Calculated properties

compound	space group	system	method	remark	result
tetragonal PbTiO3	P4mm	(110) in-plane biaxial strain of +4.5%	MACE-MPA-0 (machine-learned potential)	doubtful: it relaxed to a cell whose proportions differ from the given one's by over 8%	energy relative to the unstrained cell 28.52 meV/atom; mean in-plane stress, positive in tension 6.534 GPa
Ga1 In3 Sb4	R3m	-	HSE	doubtful: it includes the strain energy of another functional's geometry	formation energy -0.22 eV per atom